tantalum selenide Ta2Se5 in C2/c by GW (G0W0@HSE06) (remark: doubtful) => calculated band gap 0.5 eV
Sr2YBiO2Te3 in Cm by r2SCAN+rVV10 => calculated band gap 2.1 eV
La2CoCuSi4 in Amm2 by PBEsol => calculated band gap 0.0 eV
TiSnPt2S8 in P2/m by HSE06 => calculated band gap 0.1 eV